{"compound": "complexation of aqueous Ru(OH)4(H2O)2 by C5H8O2 to form Ru(C5H7O2)(OH)3(H2O) plus 2 H2O", "system": "ligand, in any protonation state: acetylacetonate", "method": "ωB97M-V/SMD//B3LYP-D4 with 12 explicit outer waters", "remark": "not checked against measurements, and ωB97M-V/SMD's mean absolute error on binding constants is 2.5 log units", "log10 of the equilibrium constant at 25 °C": 6.3, "standard Gibbs energy of reaction at 25 °C [kJ/mol]": -35.7}
{"compound": "amorphous In-Ga-O with In:Ga = 1:2", "system": "Ga atom (with a share of the trapped electrons; neighbours O at 1.85, 1.86 and 2.00 Å; nearest metal In at 2.79 Å; 1.47 Å from the defect) at an O vacancy (charge 0; the missing O was bonded to 2 In and 1 Ga; nearest metals Ga at 1.5 Å, In at 1.8 Å, In at 2.3 Å, Ga at 3.4 Å and Ga at 3.4 Å)", "method": "HSE06 on r²SCAN geometries", "remark": "such values missed their lab check; a learned potential made the glass", "quadrupole coupling C_Q of ⁷¹Ga [MHz]": 19.9, "field-gradient asymmetry η": 0.53}
{"compound": "polar orthorhombic ZrO2 (No. 29) with 3.12% of the anions replaced by N and 1.56% of the O sites vacant to balance charge", "system": "(001) film at 0% biaxial strain, Zr32O61N2 cell, lowest unconstrained path found for polarization reversal in 32 formula units", "method": "LDA", "remark": "not checked against measurements; its saddle is one of uniform reversal", "switching barrier [meV per formula unit]": 28.2}
{"compound": "a-HfO2/1L-WSe2 heterostructure", "system": "Hf atom (bonded to 7 O at 1.78 to 2.57 Å; 1.8 Å from the defect's centre; 2.4 Å into the amorphous HfO2 from the interface) at an O dangling bond (backed by one Hf) (charge -1; 1.0 Å into the amorphous HfO2 from the interface) in a stack", "method": "r²SCAN ΔSCF on HSE06+D3(BJ) geometries", "remark": "atoms' shifts narrowly missed their lab check; one small model of the interface; the frozen core made Hf's shifts 21% too large in test molecules", "core-level Hf 4f binding-energy shift (relative to the same atom without the defect) [eV]": -1.28}
{"compound": "aluminium nitride", "space_group": "P63mc", "system": "(10-10) cleavage through a layer of substitutional C on Al sites, hexagonal wurtzite, carbon at 1.62 atoms per nm² or 1 per 4 primitive cells in the plane, uncharged cell, split between atomic planes 1.79 Å apart exposing Al and N on both surfaces, C on the relaxed free surface after separation", "method": "r2SCAN", "remark": "may depend on the slab's thickness; may be a surface state", "depth of the highest filled level below the vacuum level (of the face with C) [eV]": 4.07}
{"compound": "Ga3AlP4", "space_group": "P-43m", "system": "Mo on the Ga site, chemically ordered alloy", "method": "r2SCAN", "remark": "the spin is unsure", "unpaired electrons (charge +1)": 2, "unpaired electrons (charge 0)": 1, "unpaired electrons (charge -1)": 0.0, "local moment on the Mo atom (charge +1, in its PAW sphere) [μB]": 1.59, "local moment on the Mo atom (charge 0, in its PAW sphere) [μB]": 0.81}
{"compound": "bare Ru(0001)", "system": "band of the rock of CH3 bonded to three Ru (mixed with the torsion of CH3 bonded to three Ru; the higher in wavenumber of 2 such; one mode per cell) at the reacting site after the step SiMe3* → SiMe2* + Me* (earlier: SiMe3(NMe2) dissociates at its bond to NMe2), 1.0 nm² cell", "method": "r²SCAN+rVV10", "remark": "the product may have lower forms", "share of the named motion in the band [%]": 61}
{"compound": "a single Cu adatom on monolayer WS2 under 1.5% of biaxial tension", "method": "transition-state theory on HSE06//r²SCAN+rVV10 with r²SCAN+rVV10's prefactor", "remark": "the same calculation in r2SCAN+rVV10 missed its lab check on barriers; only a scale, as the barrier is under 3 kT", "rate per path of hopping in the easiest direction (250 °C) [s⁻¹]": 2.3e+11, "rate per path of hopping in the easiest direction (400 °C) [s⁻¹]": 4.5e+11}